Simulation summary

At the rev-vdW-DF2 level, an ordered monolayer of the phosphonic acid C4H11O3P (R-PO(OH)2 → RPO3H* + H*, R = butyl, H* on a surface anion) on bare tetragonal SrTiO3(001), SrO-ended (3.3 molecules per nm², 1 per cell) (remark: not checked against measurements; protons moved, so the layer isn't quite the equation's product) shows an average reaction energy per adsorbate (uncoated surface and gas as reference, negative = favourable) of -3.15 eV and an areal reaction energy ΔE/A (uncoated surface and gas as reference, ΔE < 0 favorable) of -10.4 eV/nm².

According to r2SCAN+rVV10, a threefold-coordinated C atom (Si_3≡C•) near the interface of SiO2 on polar 4H-SiC faces (0.8 Å into the 4H-SiC from interface 2, the C face, (000-1), of 4H-SiC against SiO2, total charge 0, reaction: C-H + H2O → C-OH + H2) (remark: one path at one site in one model; not checked against measurements) has a reactant-state energy measured from the neutral passivated site and a gas-phase H2O molecule at infinite separation of -0.46 eV and an energy of the final state with respect to the neutral passivated site alone and a free H2O molecule of 1.82 eV.

According to r2SCAN+rVV10, isolated Ca atom on defective free-standing ML 1T-SnS2 (one V_S, upper S sublayer) (remark: this method missed its lab check; a lower state that displaces an atom of the sheet isn't counted) has an E_bind at the most favourable binding site, free-atom reference, positive when bound of 4.83 eV, an energy relative to bulk Ca at its deepest site of -2.59 eV and a most favorable site energy, adatom on the perfect sheet as reference of -0.72 eV.

According to r2SCAN, an O atom (bonded to 2 In and 1 Ga; 3.38 Å from the defect) at interstitial H (charge -1; as H on metal; nearest metals Ga at 1.6 Å, In at 2.4 Å, In at 3.1 Å, In at 3.3 Å and Ga at 3.6 Å) in amorphous oxide of In and Ga in the atomic ratio 3:1 (remark: not checked against measurements; a learned potential made the glass; usually not the lowest form at this charge; includes a lasting rearrangement of the glass; without the cell's charged background, about 0.2 eV higher per unit of positive charge; with the core hole its sign may differ) has an O 1s XPS binding energy shift (initial-state approximation) referenced to the mean of all O sites in the defect-free film of -0.40 eV and an initial-state oxygen 1s core-electron binding energy minus that of the same atom without the defect of -0.10 eV.